wurtzite BAs (space group P63mc); PBE; E_f: -0.02 eV per atom
rhombohedral CrY2CaO6 (space group No. 148), (0001)-plane biaxial strain: -3%; PBEsol; net magnetization: 0.20 μ_B/atom
tetragonal Zr2CN (space group No. 123), (100)-plane biaxial strain: +3%; r2SCAN (remark: without LO-TO splitting); maximum zone-center phonon frequency (no LO-TO splitting): 494 cm^-1
tetragonal RuZrSr2O6 (space group No. 127); LDA; density: 6.228 g cm⁻³; avg. NN distance rNN: 2.100 Å; lattice parameter a: 5.527 Å; cell length c: 8.091 Å